At the GGA-PBEsol level, Ca2RuZn6 (P-3m1, no. 164) shows a DOS within ~0.2 eV of EF of 0.409 states/eV per atom, a Voigt–Reuss–Hill shear modulus of 28.86 GPa, a VRH Young's modulus of 76.42 GPa, an elastic stiffness c11 of 113.4 GPa, an elastic stiffness c12 of 36.48 GPa and an elastic stiffness c13 of 61.81 GPa.